{"formula": "AlKGe", "sg": "P-6m2", "xc": "r2SCAN", "ΔEf [eV/atom]": -0.23}
{"formula": "BiAsO4", "sg": "I41/a", "experiment": "BiAsO4 (phase not stated): formation enthalpy = -795.21 kJ/mol, or -1.3736 eV/atom (298.15 K)", "xc": "HSE06", "ΔEf [eV/atom]": -1.29}
{"formula": "NaSeO2F", "sg": "Cc", "xc": "r2SCAN", "ΔEf [eV/atom]": -1.57}
{"formula": "NaK2BP2", "sg": "Immm", "xc": "r2SCAN", "ΔEf [eV/atom]": -0.50}
{"formula": "Hg6AsO7B", "sg": "R3", "xc": "r2SCAN", "ΔEf [eV/atom]": -0.90}
{"formula": "LaAcF6", "sg": "P-6m2", "xc": "r2SCAN", "ΔEf [eV/atom]": -4.52}
{"formula": "Co3LiO4", "sg": "C2/m", "xc": "r2SCAN+U", "ΔEf [eV/atom]": -1.38}
{"formula": "BiCdPd", "sg": "F-43m", "xc": "r2SCAN", "ΔEf [eV/atom]": -0.28}